Simulation summary

## Ga₃P₂As (Pmn2₁, no. 31)
PBEsol results
volume: 20.9 Å³/atom

## PdAuO2 (C2/m)
r2SCAN results
mean distance from the Au site to its 2 nearest neighbours: 2.034 Å

## ordered Hf₀.₅Zr₀.₅Pd₂ (Cmmm, no. 65)
TM results
volume: 16.7 Å³/atom

## BiAlO₃ (P4mm, no. 99), under 10 GPa
CAM-B3LYP results
volume: 10.5 Å³/atom

## TiAl3-type TaNi₃, (001) biaxial strain, ε = -1.2%
PET-OMat-S (machine-learned potential) results
energy relative to the unstrained cell: 3.623 meV/atom
mean in-plane stress, positive in tension: -3.986 GPa

## Ti₄PdAg₃ (P4/mmm, no. 123), lattice fixed to that of Sc₄PdAg₃
PBEsol results
density of states within about 0.2 eV of the Fermi level: 1.371 states/eV per atom
spin polarisation near the Fermi level: 22.24 %
largest spin moment on one atom: 0.884 μB

## ordered ZnS₀.₅Te₀.₅ (P3m1, no. 156)
PBE0-1/3 results
remark: without LO-TO splitting
top optical phonon: 332 cm-1

## Sn₃S₅Se (Cm, no. 8)
r2SCAN+D3(BJ) results
lattice constant a: 13.62 Å
lattice constant b: 3.688 Å
lattice constant c: 8.772 Å
density: 4.653 g/cm³
mean distance to the nearest neighbour: 2.579 Å
β of the conventional cell: 105.4 °

## RbSiH₂ (C2, no. 5), (100) biaxial strain, ε = +1%
r2SCAN results
lattice constant a: 11.71 Å
lattice constant b: 5.530 Å
lattice constant c: 8.067 Å
density: 1.959 g/cm³
mean distance to the nearest neighbour: 1.879 Å
shortest distance from Si to its first shell of neighbours: 1.537 Å

## Si5C (P3m1), -0.8% biaxial strain in the (0001) plane
PBEsol results
remark: without LO-TO splitting
top optical phonon: 716 cm-1

## Ba₄TeO₃ (Pm3̄m, no. 221)
OFR2 results
mean electron mass: 0.44 m_e

## HgZnSeTe (R3m)
PBE0 results
volume: 29.0 Å³/atom

## ordered Hf₀.₅Zr₀.₂₅Ti₀.₂₅O₂ (Cmm2, no. 35)
SevenNet-0 (machine-learned potential) results
energy of formation: -3.37 eV/atom

## ordered Cd₀.₂₅Zn₀.₇₅S₀.₅Se₀.₅ (Amm2, no. 38), lattice fixed to that of MgZn₃S₂Se₂
PBEsol results
remark: doubtful
mean electronic relative permittivity: 6.857
long-wavelength refractive index (mean over directions): 2.619

## VRuPtPd (Pmmm, no. 47), lattice fixed to that of TaRuPtPd
HSE06 results
lowest optical phonon at the zone centre (negative if imaginary): -108.7 cm⁻¹

## HfZrV2Sn2 (Cmcm)
vdW-DF3-opt2 results
density of states within about 0.4 eV of the Fermi level: 0.739 states/eV per atom